defect complex of an oxygen vacancy and an added hydrogen atom near the a-SiO2/a-InGaZnO4 heterointerface, a-InGaZnO4 side of interface 1, d = 2.2 Å by TASK (remark: one site in one model; the glass itself may hold the carrier; the passivant doesn't stay bonded at the defect; includes a wider rearrangement of the stack; its depth differs with its charge; the same calculation in HSE06 missed its lab check) -> E(+3/+1) − EV, with EV of amorphous InGaZnO4 1.87 eV